{"formula": "amorphous SiO2 with a surface OH density of 4.1 nm⁻²", "case": "band of the bend of OH bonded to Hf and Si (mixed with the Si-O stretch of O bonded to Hf and Si; one mode per cell) at the reacting site after the step O-H* + O-Hf(OH)3* → (O)2Hf(OH)2* + H2O (earlier: HfCl4 binds at O-H and loses Cl as HCl, then H2O replaces the grafted group's Cl with OH, releasing HCl (three times)), 1.5 nm² supercell", "xc": "r²SCAN+rVV10", "remark": "one small patch, and a learned potential made the glass; the product may have lower forms", "relative weight of the specified vibration in the band [%]": 51}
{"formula": "Ru(0001), with a quarter layer of O in hcp hollows (2×2)", "case": "band of the rock of CH3 bonded to C (mixed with the twist of CH2 bonded to C and two Ru; the 4th highest in wavenumber of 4 such; one mode per cell) at the reacting site after the step ZnEt2 → ZnEt* + Et*, 1.0 nm² supercell", "xc": "r²SCAN+rVV10", "remark": "the product may have lower forms", "relative weight of the specified vibration in the band [%]": 56}